According to ωB97M-V/SMD//B3LYP-D4 with no outer waters, aqueous [NiBr(H2O)5]⁺ (octahedral, triplet) has a Ni–Br Wiberg BO of 0.29, a smallest Ni–O(water) Wiberg bond index (WBI) of 0.14 and a highest WBI among the Ni–H2O bonds of 0.16.